InAgTi6 (#200), 1.5 GPa by DFT-PBEsol → theoretical energy band gap 0.00 eV